rutile (O2Ti), (100) slab, film thickness 11.5 Å by PBE => EA 5.59 eV; vs expt.: O2Ti (rutile, P42/mnm): electron affinity 3.9 eV (approximate)